Calculated properties

formula	symmetry	system	method	remark	result
CrB-type CaSi	Cmcm	-	PBEsol	-	DOS within ~0.2 eV of EF 0.464 states/eV per atom
FeNiB2	Pmc21	-	PBEsol	doubtful	DOS within ~0.2 eV of EF 0.236 states/eV per atom
ZrTiSi4	F222	(110) surface, 4.2 Å film	PBEsol	doubtful	DOS within ~0.2 eV of EF 0.444 states/eV per atom
HfPtSi2	Pmn21	-	PBE	-	DOS within ~0.2 eV of EF 0.302 states/eV per atom
NbIrSi	Pnma	(001) surface, 14.5 Å film	LDA	-	DOS within ~0.2 eV of EF 0.650 states/eV per atom
BaSi2	P6/mmm	(11-20) slab, thickness t = 8.2 Å	PBEsol	doubtful	DOS within ~0.2 eV of EF 0.393 states/eV per atom
HfCuGe	I4/mmm	(001) slab, thickness t = 13.3 Å	LDA	-	DOS within ~0.2 eV of EF 0.458 states/eV per atom
MoC	-	slab cut parallel to the (10-10) plane, with a thickness of about 10 Å	LDA	-	DOS within ~0.2 eV of EF 0.407 states/eV per atom
NiSi2	P-3m1	(0001) slab, thickness t = 21.2 Å	revPBE	-	DOS within ~0.2 eV of EF 0.433 states/eV per atom
NbZrN2	P-6m2	(11-20) slab, thickness t = 6.1 Å	PBEsol	-	DOS within ~0.2 eV of EF 0.535 states/eV per atom
Ni2Cu5	C2/m	(100) surface, 4.1 Å film	r2SCAN	doubtful	DOS within ~0.2 eV of EF 0.755 states/eV per atom
HfZrSi2	Pmc21	-	PBE	-	DOS within ~0.2 eV of EF 0.230 states/eV per atom
NaMoSO	R3m	(11-20) slab, thickness t = 7.6 Å	AM05	doubtful: the cells may differ in a second way, such as a distortion that only some of them made, so their differences needn't come from the stated change	DOS within ~0.2 eV of EF 0.352 states/eV per atom
Ag	Fm-3m	(111) surface, 7.2 Å film	LDA	doubtful	DOS within ~0.2 eV of EF 0.295 states/eV per atom
ZrNb2CN2	I4/mmm	(001) surface, 20.0 Å film	PBE	-	DOS within ~0.2 eV of EF 0.347 states/eV per atom
LiCu2P2	I4/mmm	(100) slab, thickness t = 3.9 Å	PBE	-	DOS within ~0.2 eV of EF 0.461 states/eV per atom
CoNiAsSb	P3m1	(11-20) surface, 7.4 Å film	PBE	-	DOS within ~0.2 eV of EF 0.787 states/eV per atom
CuAl3	R-3m	(010) slab, thickness t = 5.6 Å	PBE	doubtful	DOS within ~0.2 eV of EF 0.375 states/eV per atom
RhPb2	I4/mcm	(101) slab, thickness t = 11.2 Å	r2SCAN	-	DOS within ~0.2 eV of EF 0.618 states/eV per atom
TaMoS4	Pmmn	two-dimensional crystal, 1L nanosheet	r2SCAN+rVV10	-	DOS within ~0.2 eV of EF 0.372 states/eV per atom
SnSi4C3Ge2	P3m1	-	PBE+D3(BJ)	-	DOS within ~0.2 eV of EF 0.141 states/eV per atom
AuInSn2	-	slab cut parallel to the (110) plane, about 7 Å thick, orientation given in the ordered crystal's axes, with silver in place of the outermost indium	r2SCAN	doubtful	DOS within ~0.2 eV of EF 0.454 states/eV per atom
NiAl2	Immm	(001) slab, thickness t = 16.0 Å	PW91	-	DOS within ~0.2 eV of EF 0.477 states/eV per atom
LaCu2Si2	I4/mmm	(100) surface, 4.2 Å film	PBE	-	DOS within ~0.2 eV of EF 0.413 states/eV per atom
HfNbCN	R3m	(11-20) slab, thickness t = 9.6 Å	PBE	doubtful	DOS within ~0.2 eV of EF 0.293 states/eV per atom
La2Ni2In	P4/mbm	-	PBE	-	DOS within ~0.2 eV of EF 0.657 states/eV per atom
Ni	-	(11-20) film, about 8 Å thick	PBE	-	DOS within ~0.2 eV of EF 1.688 states/eV per atom; spin polarization P close to the Fermi level -81.75 %; largest local magnetic moment (spin contribution) 0.771 μB
YCu	Pm-3m	(110) surface, 7.3 Å film	PBEsol	-	DOS within ~0.2 eV of EF 0.889 states/eV per atom
C54 TiSi2	Fddd	(010) slab, thickness t = 10.2 Å	optB86b-vdW	-	DOS within ~0.2 eV of EF 0.528 states/eV per atom
ScTaFe	Fmmm	-	PBE	-	DOS within ~0.2 eV of EF 1.075 states/eV per atom
full-Heusler LiIrGa2	-	-	PBEsol	-	DOS within ~0.2 eV of EF 0.385 states/eV per atom; ⟨vF⟩ 8.174 10⁵ m/s
TiNbC2	R-3m	(10-10) slab, thickness t = 3.6 Å	PBEsol	-	DOS within ~0.2 eV of EF 0.377 states/eV per atom